compound, symmetry, system, method, remark, result
Mg2PdZn5, I4/mmm, "Cu substituting for Mg, 1 in 8", r2SCAN meta-GGA, -, avg. dopant–NN distance (12 neighbors) 2.698 angstrom; ΔV/V (per-atom volumes) -1.853 %
Mg₉In₂Sn, "P4/mmm, #123", "magnesium-site silver (Ag_Mg) (site 1 of 4), on 1 of 36 sublattice sites", r2SCAN meta-GGA, -, avg. dopant–NN distance (12 neighbors) 3.112 angstrom; ΔV/V (per-atom volumes) -0.619 %
Fe3Ge, Pm-3m, "Re substituting for Fe, 16.7% Re", GGA-PBEsol, -, avg. dopant–NN distance (12 neighbors) 2.595 angstrom; ΔV/V (per-atom volumes) 7.339 %
4H-barium ruthenium trioxide, -, "barium-site calcium (Ca_Ba) (site 1 of 2), on 1 of 8 sublattice sites", r2SCAN meta-GGA, doubtful: the result may have an error that comes from the set-up or the analysis, avg. dopant–NN distance (12 neighbors) 2.900 angstrom
BaSr₇Ti₈O₂₄, "Pm3̄m, #221", "strontium-site sodium (Na_Sr) (site 3 of 3), on 1 of 7 sublattice sites", r2SCAN meta-GGA, doubtful: a reported test of magnetic order or of stability may not show what is said of it, avg. dopant–NN distance (12 neighbors) 2.787 angstrom
Au₃Cu₂Zn₃, "P6̄2m, #189", "gold-site palladium (Pd_Au), on 1 of 9 sublattice sites", r2SCAN meta-GGA, -, avg. dopant–NN distance (12 neighbors) 2.704 angstrom; ΔV/V (per-atom volumes) -0.861 %
AuAg₂In, "I4̄m2, #119", "indium-site mercury (Hg_In), on 1 of 8 sublattice sites", r2SCAN meta-GGA, -, avg. dopant–NN distance (12 neighbors) 2.969 angstrom; ΔV/V (per-atom volumes) -0.026 %
L12 TiCo₃, "Pm3̄m, #221", "cobalt-site arsenic (As_Co), on 1 of 24 sublattice sites", GGA-PBEsol, "doubtful: the cells may be in different spin or electronic states, so their differences needn't come from the stated change", avg. dopant–NN distance (12 neighbors) 2.546 angstrom; ΔV/V (per-atom volumes) -0.748 %
AuCu3-type UPb3, Pm-3m, "Cd substituting for Pb, 1 in 24", GGA-PBEsol, not the ground state, avg. dopant–NN distance (12 neighbors) 3.312 angstrom; ΔV/V (per-atom volumes) -0.582 %
La₃CoBi, "I4/mcm, #140", "bismuth-site arsenic (As_Bi), on 1 of 6 sublattice sites", r2SCAN meta-GGA, doubtful: the result may have an error that comes from the set-up or the analysis, avg. dopant–NN distance (12 neighbors) 3.695 angstrom
Ruddlesden–Popper Sr₃Ti₂O₇, "I4/mmm, #139", "strontium-site lutetium (Lu_Sr) (12-fold site), on 1 of 6 sublattice sites", r2SCAN meta-GGA, doubtful: the result may have an error that comes from the set-up or the analysis, avg. dopant–NN distance (12 neighbors) 2.704 angstrom
MgIn₉Ga₂, "P4/mmm, #123", "gallium-site thallium (Tl_Ga), on 1 of 4 sublattice sites", r2SCAN meta-GGA, -, avg. dopant–NN distance (12 neighbors) 3.336 angstrom; ΔV/V (per-atom volumes) 2.522 %
AcIrH6, R-3m, "Lu substituting for Ac, 1 in 4", GGA-PBEsol, -, avg. dopant–NN distance (12 neighbors) 2.535 angstrom; ΔV/V (per-atom volumes) -3.669 %
BaSrMgTaO6, F-43m, "Zr substituting for Sr, 1 in 4", r2SCAN meta-GGA, doubtful: the result may have an error that comes from the set-up or the analysis, avg. dopant–NN distance (12 neighbors) 2.703 angstrom
Ba2CdWO6, I4/m, "Ca substituting for Ba, 1 in 6", HSE06 hybrid DFT, doubtful: the result may have an error that comes from the set-up or the analysis, avg. dopant–NN distance (12 neighbors) 2.915 angstrom
Pd₉Al₂Bi, "P4/mmm, #123", "bismuth-site cadmium (Cd_Bi), on 1 of 4 sublattice sites", r2SCAN meta-GGA, doubtful: the result may have an error that comes from the set-up or the analysis, avg. dopant–NN distance (12 neighbors) 2.843 angstrom
Ba₄In₂O, "I4₁/amd, #141", "indium-site silicon (Si_In), on 1 of 8 sublattice sites", r2SCAN meta-GGA, doubtful: the result may have an error that comes from the set-up or the analysis, avg. dopant–NN distance (12 neighbors) 3.728 angstrom
NbRh, "Pmma, #51", "rhodium-site cobalt (Co_Rh) (site 2 of 2), on 1 of 12 sublattice sites", r2SCAN meta-GGA, "doubtful: the cell, or its vacuum, may be too small for this result", avg. dopant–NN distance (12 neighbors) 2.777 angstrom
Pd3In, Pm-3m, "Fe substituting for Pd, 1 in 24", r2SCAN meta-GGA, -, avg. dopant–NN distance (12 neighbors) 2.794 angstrom; ΔV/V (per-atom volumes) -0.151 %
Au₄Ag, "I4/mmm, #139", "silver-site magnesium (Mg_Ag), on 1 of 5 sublattice sites", r2SCAN meta-GGA, -, avg. dopant–NN distance (12 neighbors) 2.889 angstrom; ΔV/V (per-atom volumes) -0.046 %
manganese metal (Mn), "I4̄3m, #217", "substitutional cadmium dopant (Cd_Mn) (site 3 of 4), on 1 of 29 sublattice sites", GGA-PBEsol, "doubtful: the cells may be in different spin or electronic states, so their differences needn't come from the stated change", avg. dopant–NN distance (12 neighbors) 2.600 angstrom; ΔV/V (per-atom volumes) 3.682 %
Pt3Al, P4/mbm, "Ca substituting for Pt (site 3 of 3), 1 in 24", r2SCAN meta-GGA, "doubtful: the cells may differ in a second way, such as a distortion that only some of them made, so their differences needn't come from the stated change", avg. dopant–NN distance (12 neighbors) 2.879 angstrom
TaPt4Zn3, P4/mmm, "Ga substituting for Zn (site 2 of 2), 8.33% Ga", r2SCAN meta-GGA, -, avg. dopant–NN distance (12 neighbors) 2.737 angstrom; ΔV/V (per-atom volumes) 0.319 %
TiTaIr₂Co₄, "P4mm, #99", "iridium-site ruthenium (Ru_Ir), on 1 of 8 sublattice sites", r2SCAN meta-GGA, "doubtful: the cells may be in different spin or electronic states, so their differences needn't come from the stated change", avg. dopant–NN distance (12 neighbors) 2.648 angstrom